Computed values

Calculations on the NV center in cubic diamond (carbon) (charge state -1, S = 1, approximately C_3v symmetry) with PBEsol on HSE06 geometries (remark: such values missed their lab check; not corrected for spin contamination) yield a spin-spin dipolar zero-field splitting parameter D of 3137 MHz and an absolute value of the rhombic ZFS parameter E (spin-spin part) of 0.00 MHz.